Compound	Case	Theory	Remark	Result
Si(100)-(2×1):Cl with one Cl per dimer atom	etch step (*Si)2(*SiCl)SiCl + Cl2(g) → (*Si)2SiCl2 + *SiCl2 (Cl2 breaking the Si-Si dimer bond; biaxially strained by -2%), supercell cross-section 1.14 nm²	HSE06-D3(BJ)//r2SCAN+rVV10	its k-points omit Γ, so the gap may be too wide	theoretical gap of the thin slab with its surface states (before the step) 1.89 eV; highest occupied level of the slab (before the step, relative to vacuum) -6.31 eV; lowest unoccupied level of the slab (before the step, relative to vacuum) -4.42 eV; theoretical gap of the thin slab with its surface states (after the step, with any gaseous product gone) 1.89 eV; highest occupied level of the slab (after the step, with any gaseous product gone, relative to vacuum) -6.32 eV; lowest unoccupied level of the slab (after the step, with any gaseous product gone, relative to vacuum) -4.43 eV
α-cristobalite SiO2(101) at a hydroxyl coverage of 4.9 nm⁻² (one OH per silanol Si)	reaction O-Zr(NMe2)3* + N2H4 → O-Zr(NMe2)2(NHNH2)* + HNMe2 (co-reactant's ligand exchange; following O-H* + Zr(NMe2)4 → O-Zr(NMe2)3* + HNMe2; the grafted Zr is bonded to one O and one OH of the surface), slab area 1.63 nm² per cell	r2SCAN+rVV10	the starting surface has a lower form	theoretical gap of the thin slab with its surface states (before the step) 3.79 eV; theoretical gap of the thin slab with its surface states (at the transition state) 3.67 eV
bare β-Si3N4(0001)	reaction AlMe3 → AlMe2* + Me* (dissociative adsorption), slab area 1.50 nm² per cell	r2SCAN+rVV10	-	theoretical gap of the thin slab with its surface states (before the step) 2.87 eV
Ge(100)-(2×1), with one OH and one H on each dimer, and every OH on the same side of the row	etch step (*Ge)2(*GeH)Ge(OH) + HF(g) + HF(g) → (*Ge)(*GeH)GeF(OH) + *GeH + HF(g) (HF breaking the Ge-Ge back bond, with a second HF as the proton's relay), at the Ge that starts bonded to O at 1.80, Ge at 2.44, Ge at 2.45 and Ge at 2.52 Å, whose 2.44 Å bond breaks, 1.28 nm² cell	HSE06-D3(BJ)//r2SCAN+rVV10	its k-points omit Γ, so the gap may be too wide	theoretical gap of the thin slab with its surface states (before the step) 1.77 eV; highest occupied level of the slab (before the step, relative to vacuum) -5.31 eV; lowest unoccupied level of the slab (before the step, relative to vacuum) -3.54 eV; theoretical gap of the thin slab with its surface states (after the step, with any gaseous product gone) 1.79 eV; highest occupied level of the slab (after the step, with any gaseous product gone, relative to vacuum) -5.67 eV; lowest unoccupied level of the slab (after the step, with any gaseous product gone, relative to vacuum) -3.89 eV